Computed values

Au₅Sn (R32), Nb at the Au position (next to 10 Au and 2 Sn), 1 in 20 by HSE12s -> density of states N(E) averaged over approximately EF ± 0.4 eV 0.302 states/eV per atom
Hf4ZrSe6Te4 (P3m1), Sb substituting for Te (site 2 of 4), 1 in 12 by rVV10 -> density of states N(E) averaged over approximately EF ± 0.4 eV 0.267 states/eV per atom
Al₂BaZn (112̄0) (R3̄m), 4.3 Å film by AM05 -> density of states N(E) averaged over approximately EF ± 0.2 eV 0.763 states/eV per atom
Ag₂Au₄Cd₃ (C2/m) by PET-OMat-S (machine-learned potential) -> formation enthalpy -0.11 eV atom⁻¹
AsBe₂PSr (I4mm), neutral vacancy on the Be sublattice, 25-atom cell by r2SCAN meta-GGA (remark: doubtful: the moment doesn't fit the electron count, so bands are partly filled on this k-mesh) -> cell spin magnetic moment 0.678 μB, largest single-site spin moment (m_max) 0.066 μB
Ge2Si7C3 (Cm) by PET-OMat-S (machine-learned potential) -> mean atomic volume 15.3 Å³/atom
CCrGaTa (P3̄m1), Si at the C position (next to 6 Cr), 1 in 8 by r2SCAN meta-GGA (remark: doubtful: the cells may be in different spin or electronic states, so their differences needn't come from the stated change) -> density of states N(E) averaged over approximately EF ± 0.4 eV 0.479 states/eV per atom
HfIrMoZr (F4̄3m) by MACE-MPA-0 (machine-learned potential) -> bulk modulus K 218 GPa
CaH₆LuNa (P6̄), neutral interstitial O atom, 54-atom cell by r2SCAN meta-GGA -> largest displacement magnitude among host-lattice atoms 1.073 Å
S₂SeTeW₂ (Cm) by DFT-LDA (remark: doubtful: it includes the strain energy of another functional's geometry) -> formation enthalpy -0.68 eV atom⁻¹
Nb₂Ru₆TaTi₃ (101̄0) (P3̄m1), 7.6 Å film by HSE06 hybrid DFT -> calculated VBM–CBM gap 0.00 eV
AlB2-type MgB2 (P6/mmm) by r2SCAN meta-GGA -> unit-cell parameter a 3.069 Å, lattice parameter c 3.510 Å; vs expt.: a = 3.08, c = 3.51 Å (AlB2 type)